Simulation summary

SrCa3Mg (Pm-3m), Eu substituting for Sr, 1 in 6
functional: SCAN+rVV10
remark: doubtful: it includes the strain energy of another functional's geometry
substitution energy E_sub: -0.79 eV

Pd₃Ti₅ (110) surface (P4/mmm, no. 123), thickness t = 4.1 Å
functional: HSE
DOS within ~0.2 eV of EF: 0.708 states/eV per atom

Cu₄InMn (10-10) surface (P6₃mc, no. 186), thickness t = 8.4 Å
functional: HSE12
magnetic moment: 0.73 μ_B/atom

As₂Ir₂Sr (I4/mmm, no. 139), Al_As defect, on 1 of 10 sublattice sites
functional: HSE
DOS within ~0.4 eV of EF: 0.307 states/eV per atom

2H-CuAlO2 (P63/mmc), Li substituting for Cu, 1 in 8
functional: DD-r2SCANH
calculated widest gap in the density of states around EF: 3.958 eV
calculated energy of the lowest unoccupied state relative to the highest occupied state: 3.958 eV

O₂Ti₅ (001) surface (C2/c, no. 15), thickness t = 8.0 Å
functional: HSE
calculated bandgap: 0.00 eV

ClCuO₂Sr₂ (R-3m, no. 166)
functional: HISS
calculated widest gap in the density of states around EF: 4.777 eV
calculated energy of the lowest unoccupied state relative to the highest occupied state: 4.777 eV

Mo₂NiRh (110) surface (Pmmm, no. 47), thickness t = 8.8 Å
functional: vdW-DF-cx
calculated bandgap: 0.00 eV